r2SCAN+D3(BJ) run on Ta2PdS6 (C2/m), +1.5% biaxial strain in the (001) plane (remark: doubtful: the gap is so narrow that the bands may be crossed or inverted) finished: computed lowest direct bandgap = 0.434 eV
evGW@r2SCAN run on ordered Ba0.5Sr0.5O2 (#12), pressurized to 12 GPa finished: computed energy gap = 5.18 eV